DFT results

Within rVV10, ZrTiSn$_2$S$_2$Se$_6$ [No. 8] is found to have a density of 5.048 g/cm³, a mean distance to the nearest neighbour of 2.649 Å, a lattice constant a of 25.09 Å, a lattice constant b of 3.791 Å, a lattice constant c of 6.553 Å and a β of the conventional cell of 105.1 °. MgCd$_5$Te$_6$ [No. 146] was studied in r²SCAN, where its density equals 5.341 g/cm³, its mean distance to the nearest neighbour equals 2.823 Å, its lattice constant a equals 8.004 Å, its lattice constant c equals 22.73 Å and its mean distance from the Te site to its 4 nearest neighbours equals 2.834 Å. Within GGA-PBEsol, Ba2P [I4/mmm] is found to have a density of 5.034 g/cm³, a mean distance to the nearest neighbour of 3.221 Å, a lattice constant c of 17.39 Å and a mean distance from the P site to its 9 nearest neighbours of 3.399 Å. Within r²SCAN, RbKCsRhH$_6$ [No. 156] is found to have a density of 2.655 g/cm³, a mean distance to the nearest neighbour of 2.016 Å, a lattice constant a of 5.998 Å, a lattice constant c of 7.356 Å and a mean distance from the Cs site to its 6 nearest neighbours of 3.008 Å. Within HSE, CsKH2I4 [I422] is found to have a density of 3.481 g/cm³, a mean distance to the nearest neighbour of 2.407 Å, a lattice constant a of 8.279 Å, a lattice constant c of 9.488 Å and a mean distance from the I site to its first shell of neighbours of 1.908 Å. GaAl$_3$N$_2$Sb$_2$ [No. 115] was studied in r²SCAN, where its density equals 4.766 g/cm³, its mean distance to the nearest neighbour equals 2.267 Å, its lattice constant a equals 3.179 Å, its lattice constant c equals 14.55 Å and its mean distance from the N site to its 4 nearest neighbours equals 1.910 Å. CaWS4 [I41/a] was studied in r²SCAN, where its density equals 3.993 g/cm³, its mean distance to the nearest neighbour equals 2.324 Å, its lattice constant a equals 6.227 Å, its lattice constant c equals 15.11 Å and its mean distance from Ca to its 8 nearest neighbours equals 3.025 Å. AlLuO$_3$ [No. 187] was studied in r²SCAN, where its density equals 5.932 g/cm³, its mean distance to the nearest neighbour equals 2.019 Å, its lattice constant a equals 5.443 Å, its lattice constant c equals 2.727 Å and its mean distance from the Al site to its 6 nearest neighbours equals 1.977 Å. As measured, AlLuO3 (perovskite, Pnma) has a density of 8.34 g/cm³ (single crystal). Within r²SCAN, CoAgCu3 [R3m] is found to have a density of 9.360 g/cm³, a mean distance to the nearest neighbour of 2.543 Å, a lattice constant a of 2.612 Å, a lattice constant c of 32.19 Å and a mean distance from the Co site to its 12 nearest neighbours of 2.635 Å. Within r²SCAN, BaBi [No. 187] is found to have a density of 6.257 g/cm³, a mean distance to the nearest neighbour of 3.400 Å, a lattice constant a of 5.526 Å, a lattice constant c of 6.952 Å and a mean distance from the Bi site to its first shell of neighbours of 3.165 Å. Within r²SCAN, Ta3VW4 [Cmmm] is found to have a density of 16.98 g/cm³, a mean distance to the nearest neighbour of 2.747 Å, a lattice constant a of 6.384 Å, a lattice constant b of 9.070 Å, a lattice constant c of 4.489 Å and a mean distance from the V site to its 8 nearest neighbours of 2.753 Å. Within r²SCAN, HfPtSi [F-43m] (+2% uniaxial strain along [001]) is found to have a density of 11.90 g/cm³, a mean distance to the nearest neighbour of 2.631 Å, a shortest distance from Si to its first shell of neighbours of 2.631 Å, a longest distance from Si to its first shell of neighbours of 2.631 Å and a mean transverse strain of -0.702 %. Au$_3$O [No. 162] was studied in r²SCAN, where its density equals 16.00 g/cm³, its mean distance to the nearest neighbour equals 2.353 Å, its lattice constant a equals 5.416 Å, its lattice constant c equals 4.958 Å and its mean distance from the Au site to its 2 nearest neighbours equals 2.353 Å. Within r²SCAN, SnTa$_2$O$_6$ [No. 15] is found to have a density of 8.201 g/cm³, a mean distance to the nearest neighbour of 1.932 Å, a lattice constant a of 17.26 Å, a lattice constant b of 4.870 Å, a lattice constant c of 5.556 Å and a β of the conventional cell of 91.38 °. Within r²SCAN, Mg3N2 [R-3c] is found to have a density of 2.804 g/cm³, a mean distance to the nearest neighbour of 2.089 Å, a lattice constant a of 5.386 Å, a lattice constant c of 14.28 Å and a mean distance from Mg to its 4 nearest neighbours of 2.145 Å. In experiments on Mg3N2 (body-centred cubic, Ia-3), the density is 2.71 g/cm³. Within r²SCAN, MoRu$_2$Ni [No. 123] is found to have a density of 11.20 g/cm³, a mean distance to the nearest neighbour of 2.637 Å, a lattice constant a of 3.807 Å, a lattice constant c of 3.650 Å and a mean distance from the Mo site to its 12 nearest neighbours of 2.655 Å.